DFT results

amorphous HfO2 with 6.7 OH per nm², tris(cyclopentadienyl)lanthanum adsorbed on a full inhibitor layer of (dimethylamino)trimethylsilane (bound by SiMe3(NMe2) + H* → SiC3H9* + C2H7N; 2.5 per nm²), less one molecule per cell,, 1.19 nm² cell / transition-state theory on HSE06-D3(BJ)//r2SCAN+rVV10 (remark: not checked against measurements; one patch of a glass that a learned potential made; with estimated vibrations) / Arrhenius activation energy of molecular desorption (250 °C): 1.48 eV / log10 of the rate constant of molecular desorption in s⁻¹ (150 °C): 1.7 / log10 of the rate constant of molecular desorption in s⁻¹ (250 °C): 5.1 / log10 of the rate constant of molecular desorption in s⁻¹ (350 °C): 7.4